| Crystal | Symmetry | Theory | Result |
|---|---|---|---|
| Cu15Ga4Si | #123 | DFT (r2SCAN) | average Bader volume of Cu 11.8 Å³; average Bader volume of Ga 12.8 Å³; average Bader volume of Si 13.3 Å³ |
| Mg2Ru5GaP2 | P4/mbm | DFT (r2SCAN) | average Bader volume of Mg 5.5 Å³; average Bader volume of Ru 18.7 Å³; average Bader volume of Ga 12.6 Å³; average Bader volume of P 12.7 Å³ |
| Sc2VInN | #123 | DFT (r2SCAN) | average Bader volume of Sc 11.1 Å³; average Bader volume of V 14.2 Å³; average Bader volume of In 32.2 Å³; average Bader volume of N 13.3 Å³ |
| Cu3Au8Al2 | #12 | DFT (r2SCAN) | average Bader volume of Cu 12.3 Å³; average Bader volume of Au 21.0 Å³; average Bader volume of Al 6.1 Å³ |